Computed values

* Ga dangling bond with two As and one O back-bond near the Al2O3/Ga-terminated GaAs(001) interface, 0.8 Å into the GaAs from interface 1, the upper cation-terminated (001) face of GaAs against Al2O3, total charge 0, reaction: Ga• + H2O → Ga-OH + H: r²SCAN + transition-state theory with a kT/h prefactor (remark: one path at one site in one model; the released atom ends up bonded, not free; an end point may not be fully relaxed; the products have a lower arrangement; not checked against measurements) log10 of the zero-point-corrected reverse rate per second (at 125 °C) 8.2, log10 of the zero-point-corrected reverse rate per second (at 400 °C) 10.4